Task: estimate the PBEsol result for Li4C2PN3 (Amm2, #38) (uniaxial strain ∥ [001]: +1.2%).
Answer: longest distance from C to its first shell of neighbours 1.245 Å and mean transverse strain -0.538 %

Task: estimate the r2SCAN result for NbTa7C2N2 (Pm, #6) (-2.4% equibiaxial strain in (010)).
Answer: longest distance from C to its first shell of neighbours 2.181 Å and strain normal to the (010) plane 1.833 %

Q: What does PBEsol give for ordered Ta0.5Nb0.5C (Cm, #8) (uniaxial strain ∥ [001]: -1%)?
A: The longest distance from C to its first shell of neighbours is 2.235 Å and the mean transverse strain is 0.256 %.

Task: estimate the PBEsol result for Nb2HfCN2 (Imm2, #44) (uniaxial strain ∥ [010]: -1.2%).
Answer: longest distance from C to its first shell of neighbours 2.208 Å and mean transverse strain 0.248 %